tetragonal Hf₂KLaO₆ (P4/mmm, no. 123)
functional: GGA-PBEsol
remark: doubtful: two programs disagree under PBEsol
hole mass (harmonic mean over directions): 1.307 m_e

cubic Al₄Pt₄Ta₃V (P-43m, no. 215)
functional: HISS
hole mass (harmonic mean over directions): 0.305 m_e
energy of mixing from TaPtAl and VPtAl in the F-43m structure: 16.36 meV/atom

tetragonal ordered MgSn₀.₅Ge₀.₅As₂ (I-4, no. 82)
functional: mBJ
hole mass (harmonic mean over directions): 0.274 m_e

cubic Cl₆Cs₂PbSr (Fm-3m, no. 225)
functional: r²SCAN
remark: doubtful: two programs disagree under PBEsol
hole mass (harmonic mean over directions): 0.859 m_e